Calculated properties

Formula & Functional & Remark & Interstitial N migration energy along [001] [eV] & Interstitial N migration energy along [1$\bar{3}$0] [eV] \\
\hline
N diffusion along the Σ = 5 symmetrical [001] tilt boundary on the (310) plane in body-centred cubic Mo & RPBE & the same calculation in r2SCAN missed its lab check & 1.03 & 1.12 \\